Computed values

When a Zn atom (bonded to 5 O; 3.96 Å from the defect) at interstitial H (charge -1; as H on metal; nearest metals Ga at 1.6 Å, Ga at 2.5 Å, In at 2.7 Å, Ga at 3.2 Å and Ga at 3.8 Å) in a-InGaZnO4 at a low density of 5.24 g/cm³ is calculated with DFT-r2SCAN (remark: not checked against measurements; a learned potential made the glass; usually not the lowest form at this charge; without the cell's charged background, about 0.2 eV higher per unit of positive charge; with the core hole its sign may differ), the Zn 1s binding energy shift in the initial-state approximation, relative to the Zn mean in the pristine film is -0.73 eV and the ΔEB(Zn 1s, initial state) with respect to the same site in the defect-free cell is -0.13 eV.
When a Zn atom (neighbours O at 2.02, 2.02, 2.03, 2.14 and 2.33 Å; nearest metal Zn at 2.83 Å) in a-InGaZnO (In:Ga:Zn = 1:1:4) (pristine, quenched model 1) is calculated with DFT-r2SCAN (remark: not checked against measurements; a learned potential made the glass), the Zn 1s binding energy shift in the initial-state approximation, relative to the Zn mean in the pristine film is 0.02 eV.
We ran DFT-r2SCAN on a Zn atom (bonded to 4 O; 3.49 Å from the defect) at interstitial H (charge +1; as a hydroxyl; nearest metals In at 2.6 Å, In at 2.6 Å, In at 2.7 Å, In at 2.8 Å and Zn at 3.5 Å) in a-InGaZnO (In:Ga:Zn = 5:1:6) (remark: not checked against measurements; a learned potential made the glass; includes a lasting rearrangement of the glass; without the cell's charged background, about 0.2 eV higher per unit of positive charge; with the core hole its sign may differ) and found that its Zn 1s binding energy shift in the initial-state approximation, relative to the Zn mean in the pristine film is 0.22 eV and its ΔEB(Zn 1s, initial state) with respect to the same site in the defect-free cell is 0.05 eV.
When a Zn atom (bonded to 4 O; 3.98 Å from the defect) at an O vacancy holding one H (charge +1; as H on metal; the missing O was bonded to 1 In, 1 Ga and 2 Zn; nearest metals Zn at 2.0 Å, Zn at 2.0 Å, Ga at 2.2 Å, In at 2.9 Å and Zn at 3.1 Å) in a-InGaZnO (In:Ga:Zn = 2:1:2) is calculated with DFT-r2SCAN (remark: not checked against measurements; a learned potential made the glass; includes a lasting rearrangement of the glass; without the cell's charged background, about 0.2 eV higher per unit of positive charge; with the core hole its sign may differ), the Zn 1s binding energy shift in the initial-state approximation, relative to the Zn mean in the pristine film is -0.30 eV and the ΔEB(Zn 1s, initial state) with respect to the same site in the defect-free cell is -0.15 eV.